First-principles data

| Compound | Space group | Method | Result |
|---|---|---|---|
| C12H12N2O3 | P-1 | r²SCAN+rVV10 | C 2p electron count per atom (filled states) 2.8; C 2p-band center vs. VBM (occupied states) -5.15 eV; H 1s electron count per atom (filled states) 0.7; H 1s-band center vs. VBM (occupied states) -5.76 eV; O 2p electron count per atom (filled states) 4.5; O 2p-band center vs. VBM (occupied states) -3.89 eV |
| hexagonal Y2O2S | P-3m1 | r2SCAN | Y 4d electron count per atom (filled states) 1.4; Y 4d-band center vs. VBM (occupied states) -2.88 eV; O 2p electron count per atom (filled states) 4.9; O 2p-band center vs. VBM (occupied states) -2.60 eV; S 3p electron count per atom (filled states) 4.8; S 3p-band center vs. VBM (occupied states) -1.51 eV |
| Tb₅Ni₂In₄ | Pbam | r2SCAN | In 5p electron count per atom (filled states) 2.3; In 5p-band center vs. EF (occupied states) -2.15 eV |
| HfCo₄P₂ | P4₂/mnm | r2SCAN | Hf 5d electron count per atom (filled states) 3.3; Hf 5d-band center vs. EF (occupied states) -3.58 eV; Co 3d electron count per atom (filled states) 7.9; Co 3d-band center vs. EF (occupied states) -2.41 eV; P 3p electron count per atom (filled states) 3.8; P 3p-band center vs. EF (occupied states) -5.73 eV |
| Cr₂MnSnN | P4/mmm | r2SCAN | Sn 5p electron count per atom (filled states) 3.2; Sn 5p-band center vs. EF (occupied states) -3.55 eV; N 2p electron count per atom (filled states) 4.3; N 2p-band center vs. EF (occupied states) -5.50 eV |
| SnMoF₅ | C2/c | r²SCAN+U | F 2p electron count per atom (filled states) 5.6; F 2p-band center vs. VBM (occupied states) -4.56 eV |
| Y3Pd2Ga7 | Cmmm | r2SCAN | Y 4d electron count per atom (filled states) 2.1; Y 4d-band center vs. EF (occupied states) -2.36 eV; Pd 4d electron count per atom (filled states) 9.2; Pd 4d-band center vs. EF (occupied states) -3.84 eV; Ga 4s electron count per atom (filled states) 1.1; Ga 4s-band center vs. EF (occupied states) -6.51 eV |
| NbIn | P21/m | r2SCAN | Nb 4d electron count per atom (filled states) 4.3; Nb 4d-band center vs. EF (occupied states) -1.79 eV; In 5s electron count per atom (filled states) 1.0; In 5s-band center vs. EF (occupied states) -6.61 eV; In 5p electron count per atom (filled states) 2.1; In 5p-band center vs. EF (occupied states) -3.46 eV |
| clinosafflorite (cobalt diarsenide) | - | r2SCAN | Co 3d electron count per atom (filled states) 7.9; Co 3d-band center vs. VBM (occupied states) -2.03 eV; As 4s electron count per atom (filled states) 1.7; As 4s-band center vs. VBM (occupied states) -11.12 eV; As 4p electron count per atom (filled states) 3.4; As 4p-band center vs. VBM (occupied states) -3.69 eV |
| Y3Se2S | P-3m1 | r2SCAN | Y 4d electron count per atom (filled states) 2.2; Se 4p electron count per atom (filled states) 4.6; Se 4p-band center vs. EF (occupied states) -5.26 eV; S 3p electron count per atom (filled states) 4.6; S 3p-band center vs. EF (occupied states) -5.69 eV |
| Cs₂AuF | Pnma | r²SCAN+rVV10 | Cs 5p electron count per atom (filled states) 5.9; Cs 5p-band center vs. VBM (occupied states) -7.29 eV; Au 5d electron count per atom (filled states) 10; Au 5d-band center vs. VBM (occupied states) -1.10 eV; F 2p electron count per atom (filled states) 5.8; F 2p-band center vs. VBM (occupied states) -2.22 eV |
| Ta4Nb7 | P-1 | r2SCAN | Ta 5d electron count per atom (filled states) 3.9; Ta 5d-band center vs. EF (occupied states) -1.69 eV; Nb 4d electron count per atom (filled states) 4.3; Nb 4d-band center vs. EF (occupied states) -1.66 eV |
| La₃Ag₃Au | Imm2 | r2SCAN | La 5d electron count per atom (filled states) 2.2; La 5d-band center vs. EF (occupied states) -1.75 eV; La 4f electron count per atom (filled states) 0.1; La 4f-band center vs. EF (occupied states) -1.80 eV; Ag 4d electron count per atom (filled states) 9.7; Ag 4d-band center vs. EF (occupied states) -5.11 eV |
| C18H30Cl2O2P2PtS2 | P-1 | r²SCAN+rVV10 | Pt 5d electron count per atom (filled states) 8.8; Pt 5d-band center vs. VBM (occupied states) -2.09 eV; H 1s electron count per atom (filled states) 0.6; H 1s-band center vs. VBM (occupied states) -4.93 eV; C 2p electron count per atom (filled states) 3.0; C 2p-band center vs. VBM (occupied states) -4.56 eV |
| AgInCr₂O₈·2H₂O | P1̄ | r2SCAN | Ag 4d electron count per atom (filled states) 9.8; Ag 4d-band center vs. VBM (occupied states) -1.37 eV; In 5s electron count per atom (filled states) 0.5; In 5s-band center vs. VBM (occupied states) -7.06 eV; In 5p electron count per atom (filled states) 0.7; In 5p-band center vs. VBM (occupied states) -5.19 eV |
| FeNiRhCu | F4̄3m | r2SCAN | Cu 3d electron count per atom (filled states) 9.7; Cu 3d-band center vs. EF (occupied states) -2.53 eV |
| Sc₆SnSi₂Se₃ | C2/m | r2SCAN | Si 3p electron count per atom (filled states) 3.4; Si 3p-band center vs. EF (occupied states) -1.76 eV; Se 4p electron count per atom (filled states) 4.8; Se 4p-band center vs. EF (occupied states) -4.30 eV |
| RbCO₂F | P2₁/m | r2SCAN | F 2p electron count per atom (filled states) 5.5; F 2p-band center vs. VBM (occupied states) -3.95 eV |
| LiSr₂TcO₆ | P2₁/c | r2SCAN | Tc 4d electron count per atom (filled states) 4.2; Tc 4d-band center vs. VBM (occupied states) -4.82 eV; O 2p electron count per atom (filled states) 5.0; O 2p-band center vs. VBM (occupied states) -1.91 eV |
| LaRhIrO₆ | P3̄1c | r2SCAN | Ir 5d electron count per atom (filled states) 6.3; Ir 5d-band center vs. VBM (occupied states) -4.56 eV; O 2p electron count per atom (filled states) 4.8; O 2p-band center vs. VBM (occupied states) -3.88 eV |
| Cu5GaGe | Cmcm | r2SCAN | Ge 4s electron count per atom (filled states) 1.5; Ge 4s-band center vs. EF (occupied states) -9.02 eV; Ge 4p electron count per atom (filled states) 3.3; Ge 4p-band center vs. EF (occupied states) -3.87 eV |
| C₁₈H₁₅NO₆ | P1̄ | r²SCAN+rVV10 | C 2p electron count per atom (filled states) 2.7; C 2p-band center vs. VBM (occupied states) -4.18 eV; H 1s electron count per atom (filled states) 0.7; H 1s-band center vs. VBM (occupied states) -5.40 eV; O 2p electron count per atom (filled states) 4.4; O 2p-band center vs. VBM (occupied states) -3.48 eV |
| LuNiAl₂ | Cmcm | r2SCAN | Lu 5d electron count per atom (filled states) 2.3; Lu 5d-band center vs. EF (occupied states) -2.49 eV; Lu 4f electron count per atom (filled states) 14; Lu 4f-band center vs. EF (occupied states) -4.67 eV; Ni 3d electron count per atom (filled states) 8.9; Ni 3d-band center vs. EF (occupied states) -2.23 eV |
| Cs₂SnP₂Se₆ | P2₁/c | r²SCAN+rVV10 | Cs 5p electron count per atom (filled states) 6.0; Cs 5p-band center vs. VBM (occupied states) -7.92 eV; Sn 5s electron count per atom (filled states) 1.9; Sn 5s-band center vs. VBM (occupied states) -5.15 eV; Sn 5p electron count per atom (filled states) 1.8; P 3p electron count per atom (filled states) 3.0 |
| La₄GeAsI₂ | P2/m | r²SCAN+rVV10 | La 5d electron count per atom (filled states) 2.2; La 5d-band center vs. EF (occupied states) -2.45 eV; La 4f electron count per atom (filled states) 0.1; La 4f-band center vs. EF (occupied states) -2.04 eV; Ge 4s electron count per atom (filled states) 1.3; Ge 4s-band center vs. EF (occupied states) -7.87 eV |
| NbV₂W | Fm3̄m | r2SCAN | Nb 4d electron count per atom (filled states) 4.4; Nb 4d-band center vs. EF (occupied states) -1.94 eV; V 3d electron count per atom (filled states) 3.9; V 3d-band center vs. EF (occupied states) -1.39 eV; W 5d electron count per atom (filled states) 5.0; W 5d-band center vs. EF (occupied states) -2.03 eV |
| Gd₂GeB₂O₈ | Pbcn | r2SCAN | Gd 5d electron count per atom (filled states) 1.1; Gd 5d-band center vs. VBM (occupied states) -2.55 eV; Gd 4f electron count per atom (filled states) 7.1; Gd 4f-band center vs. VBM (occupied states) -2.12 eV; Ge 4s electron count per atom (filled states) 0.6; Ge 4s-band center vs. VBM (occupied states) -7.13 eV |
| Ba₂TiNbS₆ | R3̄m | r2SCAN | Ba 5p electron count per atom (filled states) 6.0; Ba 5p-band center vs. VBM (occupied states) -13.20 eV; Ti 3d electron count per atom (filled states) 2.7; Nb 4d electron count per atom (filled states) 3.9; S 3p electron count per atom (filled states) 4.9; S 3p-band center vs. VBM (occupied states) -2.95 eV |
| ScHfZr₂O | P4/mmm | r2SCAN | O 2p electron count per atom (filled states) 4.9; O 2p-band center vs. EF (occupied states) -6.59 eV |
| Mn₂RuPt₉ | P4/mmm | r2SCAN | Mn 3d electron count per atom (filled states) 5.5; Mn 3d-band center vs. EF (occupied states) -2.88 eV; Ru 4d electron count per atom (filled states) 7.0; Ru 4d-band center vs. EF (occupied states) -3.22 eV; Pt 5d electron count per atom (filled states) 9.0; Pt 5d-band center vs. EF (occupied states) -3.51 eV |
| LaCuAl | P21/c | r2SCAN | Al 3p electron count per atom (filled states) 2.3; Al 3p-band center vs. EF (occupied states) -2.08 eV |
| PbZr₃O₇ | P2₁/m | r2SCAN | Pb 6s electron count per atom (filled states) 1.8; Pb 6s-band center vs. VBM (occupied states) -5.46 eV; Pb 6p electron count per atom (filled states) 0.9; Pb 6p-band center vs. VBM (occupied states) -2.67 eV; Zr 4d electron count per atom (filled states) 1.8; Zr 4d-band center vs. VBM (occupied states) -3.59 eV |